With PBEsol, we obtain for NaKNb₂O₆ in R3 a conduction-band effective mass of 0.66 m₀.
Calculations on strontium lanthanum gallate in I4mm with PBE yield a mean atomic volume of 14 Å3/atom.
Calculations on HfZr3Se8 in Cmmm with PBEsol (remark: doubtful) yield a density of states within about 0.4 eV of the Fermi energy of 0.431 states/eV per atom.
With PBEsol, we obtain for NiAs-type SnCu in P63/mmc (remark: without LO-TO splitting) an ω_max(Γ) of 237 1/cm.